Q: What does PBEsol give for TiPt6Si4 (P-6m2, no. 187)?
A: The density of electronic states g(E) within roughly 0.4 eV on either side of the Fermi level is 0.499 states/eV per atom, the modulus of rigidity (Hill average) is 48.62 GPa, the Young's modulus E in the Hill approximation is 136.0 GPa, the single-crystal elastic constant C11 is 293.5 GPa, the single-crystal elastic constant C12 is 200.6 GPa and the single-crystal elastic constant C13 is 183.1 GPa.

Task: estimate the r2SCAN result for LaInSc2Te2 (P4mm, no. 99).
Answer: density of electronic states g(E) within roughly 0.4 eV on either side of the Fermi level 0.869 states/eV per atom and highest Gamma-point phonon wavenumber of the calculated cell 258.5 1/cm

Q: What does r2SCAN give for Co3RuPd4Si4 (I-42m, no. 121)?
A: The density of electronic states g(E) within roughly 0.4 eV on either side of the Fermi level is 0.560 states/eV per atom, the electron spin polarization in an energy window around EF is -57.63 % and the largest single-site spin moment (m_max) is 1.340 μB.

Task: estimate the HSE06 result for Ti2ZnSn (C2/m).
Answer: density of electronic states g(E) within roughly 0.4 eV on either side of the Fermi level 0.493 states/eV per atom

Q: What does r2SCAN give for Sc3Zr2TiCo6 (Cmmm, no. 65) (-1.2% biaxial strain in the (001) plane) (remark: doubtful)?
A: The density of electronic states g(E) within roughly 0.4 eV on either side of the Fermi level is 0.409 states/eV per atom, the electron spin polarization in an energy window around EF is 49.31 %, the largest single-site spin moment (m_max) is 1.251 μB, the strain energy is 3.603 meV atom⁻¹ and the avg. in-plane stress (+ = tension) is -3.223 GPa.

Task: estimate the optB86b-vdW result for ZrNb4VN6 (R3, no. 146).
Answer: density of electronic states g(E) within roughly 0.4 eV on either side of the Fermi level 0.330 states/eV per atom

Q: What does MS-PBEl give for Ti3SiN2 (P63/mmc, no. 194) (on the lattice of Ti3GeN2)?
A: The density of electronic states g(E) within roughly 0.4 eV on either side of the Fermi level is 0.399 states/eV per atom.

Q: What does WC give for NbMo2AlC2 (P63/mmc, no. 194)?
A: The density of electronic states g(E) within roughly 0.4 eV on either side of the Fermi level is 0.527 states/eV per atom.

Task: estimate the r2SCAN result for Be2TeO (P-4m2).
Answer: density of electronic states g(E) within roughly 0.4 eV on either side of the Fermi level 0.097 states/eV per atom

Task: estimate the BEEF-vdW result for TaTiVCu (Ama2, no. 40).
Answer: density of electronic states g(E) within roughly 0.4 eV on either side of the Fermi level 1.121 states/eV per atom and energy relative to the composition-weighted average of Ti2VCu and Ta2VCu in their P42/mmc forms -19.68 meV atom⁻¹

Q: What does r2SCAN give for FeRuCuAl3 (I4/mmm, no. 139)?
A: The density of electronic states g(E) within roughly 0.4 eV on either side of the Fermi level is 0.587 states/eV per atom, the highest Gamma-point phonon wavenumber of the calculated cell is 390.1 1/cm and the energy relative to the composition-weighted average of Fe2CuAl3 and Ru2CuAl3 in their P4/mmm forms is 16.09 meV atom⁻¹.

Task: estimate the r²SCAN+SOC result for TiRh2Sn (Fmmm, no. 69).
Answer: density of electronic states g(E) within roughly 0.4 eV on either side of the Fermi level 0.549 states/eV per atom

Q: What does r²SCAN+rVV10+SOC give for ordered Ta0.5Nb0.5Rh2Al3 (I4/mmm, no. 139)?
A: The density of electronic states g(E) within roughly 0.4 eV on either side of the Fermi level is 0.342 states/eV per atom and the energy relative to the composition-weighted average of NbRh2Al3 and TaRh2Al3 in their P4/mmm forms is 2.673 meV atom⁻¹.

Q: What does r²SCAN+rVV10 give for ordered PbSi0.5Ge0.5C (P3m1, no. 156)?
A: The density of electronic states g(E) within roughly 0.4 eV on either side of the Fermi level is 0.242 states/eV per atom.

Task: estimate the r²SCAN+SOC result for Ir6Zn3AlGa2 (Immm, no. 71).
Answer: density of electronic states g(E) within roughly 0.4 eV on either side of the Fermi level 0.305 states/eV per atom and energy relative to the composition-weighted average of Ir2ZnGa and Ir2ZnAl in their Fm-3m forms -1.439 meV atom⁻¹

Q: What does HSE06 give for Mo2RuAl3 (P63/mmc, no. 194)?
A: The density of electronic states g(E) within roughly 0.4 eV on either side of the Fermi level is 0.438 states/eV per atom.